Calculated properties

DFT-r2SCAN run on Chevrel-phase YbMo6S8 finished: site moments (Yb) = 0.36 μB [expt.: ordered moment = 1.7 μB (Chevrel phase, for Yb, on Yb3+ ions only, about half of the Yb, Mössbauer spectroscopy)]